First-principles data

At the r2SCAN+rVV10 level, the reaction O-H* + HfCp2Me2 → O-Hf(C5H5)2Me* + CH4 (HfCp2Me2 = bis(cyclopentadienyl)dimethylhafnium) at a full inhibitor layer of bis(dimethylamino)dimethylsilane (bound by SiMe2(NMe2)2 + H* → SiC4H12N* + C2H7N; 2.1 per nm²), less one molecule per cell, on amorphous SiO2 with 4.1 OH per nm² (1.45 nm² cell) (remark: one patch of a glass that a learned potential made; the reference layer relaxed to a lower form; the slab has a lower form) shows a Bader charge on the reacting O atom in the transition state of -1.53 e, a Bader charge on the reacting H atom in the transition state of 0.53 e, a Bader charge on the reacting Hf atom in the transition state of 2.21 e and a Bader charge on the reacting C atom in the transition state of -0.52 e.
According to ωB97X-D3(BJ), the reactant complex of the gas-phase ligand exchange Ir(C2H4)2Cp + AlH3 → IrH(C2H4)2 + AlH2Cp (calculated as a singlet) has an Ir–C separation for the bond that undergoes scission in the reaction of 2.20 angstrom, a Mayer bond index of the Ir-C bond that the reaction cleaves of 2.07, an Al–H separation for the bond that undergoes scission in the reaction of 1.61 angstrom, a Mayer bond index of the Al-H bond that the reaction cleaves of 0.94, an Ir–H distance (bond formed in the reaction) of 3.40 angstrom and an iridium-hydrogen bond order from Mayer analysis for the bond that the reaction forms of 0.00.
According to RPBE//rev-vdW-DF2, the reaction HN(CH3)2* → N(CH3)2* + H* on Si-terminated TiSi(210) (axes b < c < a) has a forward activation barrier from the adsorbed reactant of 1.18 eV and an ETS relative to the gas-phase reactant of 0.54 eV.
At the r²SCAN level, an In atom (bonded to 6 O; 2.64 Å from the defect) at interstitial H (charge -1; as a hydroxyl; nearest metals In at 2.6 Å, In at 2.7 Å, In at 2.8 Å, In at 2.9 Å and In at 3.0 Å) in amorphous In2O3 (remark: not checked against measurements; a learned potential made the glass; metals trap two of the electrons, and in HSE06 such forms are almost never as stable as charge +1; includes a lasting rearrangement of the glass; without the cell's charged background, about 0.2 eV higher per unit of positive charge; with the core hole its sign may differ) shows an initial-state ΔBE(In 1s) vs. the In mean in the defect-free film of -0.18 eV and an initial-state indium 1s core-electron binding energy minus that of the same atom without the defect of -0.17 eV.